{"formula": "amorphous Sb52Te48", "xc": "r2SCAN+rVV10", "remark": "a learned potential made the glass", "harmonic cV at 100 K [J g⁻¹ K⁻¹]": 0.170, "harmonic cV at 150 K [J g⁻¹ K⁻¹]": 0.185, "harmonic cV at 200 K [J g⁻¹ K⁻¹]": 0.192, "harmonic cV at 250 K [J g⁻¹ K⁻¹]": 0.195, "harmonic cV at 300 K [J g⁻¹ K⁻¹]": 0.196, "harmonic cV at 400 K [J g⁻¹ K⁻¹]": 0.198}
{"formula": "amorphous Co86Zr14", "xc": "r²SCAN", "remark": "a learned potential made the glass; some cells are partly ordered", "harmonic cV at 100 K [J g⁻¹ K⁻¹]": 0.230, "harmonic cV at 150 K [J g⁻¹ K⁻¹]": 0.302, "harmonic cV at 200 K [J g⁻¹ K⁻¹]": 0.337, "harmonic cV at 250 K [J g⁻¹ K⁻¹]": 0.355, "harmonic cV at 300 K [J g⁻¹ K⁻¹]": 0.366, "harmonic cV at 400 K [J g⁻¹ K⁻¹]": 0.377}
{"formula": "a-Fe56Co27B17 (at.%)", "xc": "r²SCAN", "remark": "a learned potential made the glass", "harmonic cV at 500 K [J g⁻¹ K⁻¹]": 0.482, "harmonic cV at 600 K [J g⁻¹ K⁻¹]": 0.490}
{"formula": "a-W60Zr40 (at.%)", "xc": "r²SCAN", "remark": "a learned potential made the glass", "harmonic cV at 500 K [J g⁻¹ K⁻¹]": 0.167, "harmonic cV at 600 K [J g⁻¹ K⁻¹]": 0.168}